Computed values

Within DFT (PBEsol), a neutral vacancy on the Ag sublattice (VAg) in AgCuAl2 in No. 47 (32-atom supercell, referenced to the pure elements) is found to have an E_f of 0.29 eV. Within DFT (PBE), a neutral Si vacancy in WSiC2 in P63mc (32-atom cell, from the pure elements) is found to have an E_f of 3.88 eV. Within DFT-LDA, a neutral vacancy on the O sublattice (VO) (site 1 of 2) in Sr2Pb2O3S in No. 42 (32-atom supercell, referenced to the pure elements) (remark: doubtful: it includes the strain energy of another functional's geometry) is found to have an E_f of 3.49 eV. A neutral N vacancy in delta′-NbN in P63/mmc (36-atom cell, Nb-rich) was studied in DFT (PBEsol), where its E_f equals 0.42 eV. Neutral antisite Se on the S sublattice (SeS) in SnSSe in No. 74 (24-atom supercell, referenced to the pure elements) was studied in PET-OMat-S (machine-learned potential), where its E_f equals 0.07 eV. A neutral W vacancy in TaWCN in Pmm2 (32-atom cell, from the pure elements) was studied in SevenNet-l3i5 (machine-learned potential), where its E_f equals 2.03 eV. A neutral Sb-on-Bi antisite in Y4Bi3Sb in Pm-3m (32-atom cell, from the pure elements) was studied in DFT (PBE), where its E_f equals -0.52 eV. A neutral vacancy on the N sublattice (VN) (next to 3 Hf and 3 Nb) in Hf2NbMoN4 in No. 187 (32-atom supercell, referenced to the pure elements) was studied in DFT (PBEsol), where its E_f equals 3.35 eV. A neutral native Mo interstitial (Mo_i) in WMoSe2Te2 in No. 156 (24-atom supercell, referenced to the pure elements) was studied in PET-OMat-S (machine-learned potential) (remark: doubtful: it includes the strain energy of another functional's geometry), where its E_f equals 4.70 eV. A neutral Li-on-Al antisite (site 1 of 2) in Li2AgAl3O6 in C2/m (36-atom cell, from the pure elements) was studied in DFT (PBE), where its E_f equals 4.45 eV. A neutral native Si interstitial (Si_i) in Si3C in No. 115 (in the silicon-rich limit, using a cell of 32 atoms) was studied in r2SCAN meta-GGA (remark: doubtful: it includes the strain energy of another functional's geometry), where its E_f equals 1.88 eV. Within DFT (PBE), neutral antisite Sn on the Si sublattice (SnSi) in Sn7Si in No. 215 (in the tin-rich limit, using a cell of 32 atoms) is found to have an E_f of 0.01 eV. A neutral vacancy on the Ca sublattice (VCa) in Ca6SnGeO2 in No. 225 (30-atom supercell, referenced to the pure elements) was studied in PBE+D3(BJ) (remark: doubtful: it includes the strain energy of another functional's geometry), where its E_f equals 2.40 eV. A neutral Zn-on-Mg antisite in MgZnO2 in R-3m (28-atom cell, from the pure elements) was studied in PET-OMat-S (machine-learned potential), where its E_f equals 2.82 eV. Within DFT (PBEsol), a neutral vacancy on the Al sublattice (VAl) in La2FeAlO6 in No. 148 (40-atom supercell, referenced to the pure elements) (remark: not the ground state; doubtful: it includes the strain energy of another functional's geometry) is found to have an E_f of 6.47 eV. Within DFT (PBEsol), a neutral vacancy on the Cr sublattice (VCr) in CrMoN2 in No. 194 (32-atom supercell, referenced to the pure elements) is found to have an E_f of 0.47 eV.